At the r2SCAN+rVV10 level, a surface Zr atom (bonded to 6 O; 1.4 Å below the adsorbate-free surface's top heavy atom) beside intact adsorbed acetic acid on hydroxylated (-111) face of monoclinic-phase ZrO2 bearing 4.5 bridging OH groups per square nanometer (adsorbate coverage of 0.75 per nm²) (remark: at best metastable, as a reacted form is lower; a bond of the surface opens) shows a min. Zr-O bond distance of 1.97 Å and a longest Zr–O bond length of 2.21 Å.